At the PET-MAD-S 1.6 (machine-learned potential) level, SrPtSn2 in Cmcm shows a polycrystalline shear modulus in the Voigt-Reuss-Hill approximation of 16.46 GPa, a Hill-averaged Young's modulus of 45.35 GPa, a Voigt-Reuss-Hill Poisson ratio ν_VRH of 0.378, a polycrystalline longitudinal sound velocity of 3.200 km/s, an aggregate shear-wave velocity VS of 1.418 km/s and a Debye temperature (elastic) of 160.0 K. According to r2SCAN meta-GGA, HfZr2Co9 in R-3m, No. 166 has a volume per atom of 12.6 Å³/atom. At the B1WC level, K5AuAs2 in R-3m, No. 166 shows a calculated bandgap energy of 1.62 eV. At the HSE06+D3 level, Ge2S3H2 in R-3, No. 148 (at 1.5 GPa) shows a calculated bandgap energy of 3.39 eV. At the EAM (force field) level, Ta7Mo in P4/mmm, No. 123 shows a C44 of 88.44 GPa, a Voigt-Reuss-Hill Poisson ratio ν_VRH of 0.339, a polycrystalline longitudinal sound velocity of 4.276 km/s, an aggregate shear-wave velocity VS of 2.111 km/s and a Debye temperature (elastic) of 271.0 K. According to r2SCAN meta-GGA, Mg3Hg4Se2Te5 in R3m (-0.8% uniaxial strain along [0001]) has a volume per atom of 32.5 Å³/atom. At the BEEF-vdW level, CuGeF6 in R-3 shows a calculated bandgap energy of 0.00 eV. At the r2SCAN meta-GGA level, GaAl4N2As3 in R3m shows a unit-cell edge length a of 3.672 Å, a c-axis lattice parameter of 45.35 Å, a density of 4.049 g/cm^3 and an average nearest-neighbor distance ⟨dNN⟩ of 2.140 Å. According to DFT (PBEsol), CdHfF6 in P4/mmm, No. 123 (-0.75% biaxial strain in the (001) plane) has a calculated bandgap energy of 0.00 eV. At the rVV10 level, ZrNbS4 in P2/m, No. 10 shows a heat of formation of -1.38 eV/atom. At the DFT (PBEsol) level, MoAs in Cmcm, No. 63 (on the lattice of NbAs) shows a Debye temperature (elastic) of 311.3 K. At the HSE06 hybrid DFT level, MnTe in F-43m (+0.75% biaxial strain in the (111) plane) shows a max. atomic spin moment ms of 4.535 μB. Measurements on unstrained MnTe (NiAs type, P63/mmc) find an ordered moment of 5 μB (for Mn). At the BEEF-vdW level, HfZrO4 in Cmmm, No. 65 shows a calculated bandgap energy of 3.61 eV. At the SCAN+rVV10 level, Ni3S in C2/m, No. 12 (+5.4% shear strain between [010] and [100]) shows an electronic DOS in a window of about ±0.2 eV centered on the Fermi energy of 0.918 states/eV per atom. At the PET-OMat-S (machine-learned potential) level, Sr2AgBi in Pm-3m shows a polycrystalline shear modulus in the Voigt-Reuss-Hill approximation of 13.81 GPa, a Hill-averaged Young's modulus of 35.70 GPa, a highest phonon frequency at q = 0 for the cell used in the calculation of 118.9 cm-1, a total energy with respect to the Fm-3m-ordered phase of 73.89 meV/atom, a Voigt-Reuss-Hill Poisson ratio ν_VRH of 0.292 and a polycrystalline longitudinal sound velocity of 2.765 km/s. According to PET-OMat-S (machine-learned potential), IrCo4 in C2/m, No. 12 (-1.6% uniaxial strain along [100]) has a volume per atom of 11.6 Å³/atom.